Formula  Case  Functional  Remark  Result
interstitial O near the Si(001)/Al2O3 interface  5.2 Å into the amorphous Al2O3 from interface 2, the lower (001) face of Si against Al2O3, bonded to 2 Al + 1 O at charge 0, bonded to 3 Al at charge -2  r²SCAN  one site in one model; one charge is only metastable; its depth differs with its charge; the same calculation in HSE06 missed its lab check  transition level above valence band of Si (0/-2) -1.29 eV
near-interfacial V_Si center in a Si2N2O-on-Si(001) stack  2.1 Å from interface 2 into the Si, bonded to 4 Si atoms  HISS  one site in one model; one charge is only metastable; the same calculation in HSE06 missed its lab check  transition level above valence band of Si (+2/+1) -0.11 eV
O_i near the interfaces of the Hf0.5Zr0.5O2/SiO2/Si(001) stack  1.5 Å into the amorphous SiO2 from interface 3, the second interface of SiO2 with Hf0.5Zr0.5O2, bonded to 1 O + 1 Si at charge 0, bonded to 2 Si at charge -2  HSE06  one site in one model; one charge is only metastable; not converged with the cell's size; this method missed its lab check  transition level above valence band of Si (-1/-2) -1.27 eV; transition level below conduction band of Si (-1/-2) 2.39 eV; transition level above valence band of amorphous Hf0.5Zr0.5O2 (-1/-2) 2.02 eV; transition level below conduction band of amorphous Hf0.5Zr0.5O2 (-1/-2) 3.29 eV; transition level above valence band of amorphous SiO2 (-1/-2) 2.57 eV; transition level below conduction band of amorphous SiO2 (-1/-2) 4.90 eV
F at an O vacancy near the interface of a HfO2/SiO2 stack on Si(001)  0.1 Å deep in a-SiO2 from interface 1 (top (001) surface of Si)  r²SCAN  one site in one model; a metastable level in HSE06; the same calculation in HSE06 missed its lab check  transition level above valence band of Si (+1/0) 0.63 eV; transition level above valence band of Si (0/-1) 0.57 eV
O vacancy near the interface of ZrO2/SiO2 on Si(001)  2.3 Å into the a-SiO2 layer from interface 3, its second interface with ZrO2, bonded to 2 Si  HSE06  one site in one model; one charge is only metastable; not converged with the cell's size; this method missed its lab check  transition level above valence band of Si (+1/0) -0.95 eV; transition level below conduction band of Si (+1/0) 2.07 eV; transition level above valence band of amorphous ZrO2 (+1/0) 2.35 eV; transition level below conduction band of amorphous ZrO2 (+1/0) 2.71 eV; transition level above valence band of amorphous SiO2 (+1/0) 2.87 eV; transition level below conduction band of amorphous SiO2 (+1/0) 4.60 eV
nitrogen substituting for silicon with added hydrogen close to the interface between HfO2 and Si(001)  2.1 Å deep in Si, interface 1, top HfO2/Si(001) interface  HSE06  one site in one model; one charge is only metastable; includes a wider rearrangement of the stack; its depth differs with its charge; this method missed its lab check  transition level above valence band of Si (+1/0) -0.18 eV
N on O's site near the interface of SiO2 on Si(001)  distance to interface 2 = 0.5 Å, in a-SiO2, Si coordination number 2  HSE06  one site in one model; this method missed its lab check  transition level above valence band of Si (0/-1) 0.11 eV; transition level below conduction band of Si (0/-1) 1.02 eV; transition level above valence band of amorphous SiO2 (0/-1) 3.96 eV; transition level below conduction band of amorphous SiO2 (0/-1) 3.51 eV
nitrogen substituting for silicon with added hydrogen close to the interface between Si4O5N2 and Si(001)  2.1 Å from interface 1 on the Si side  HSE06  one site in one model; one charge is only metastable; the passivant doesn't stay bonded at the defect; includes a wider rearrangement of the stack; its depth differs with its charge; this method missed its lab check  transition level above valence band of Si (+2/0) -0.22 eV; transition level above valence band of Si (0/-2) 2.01 eV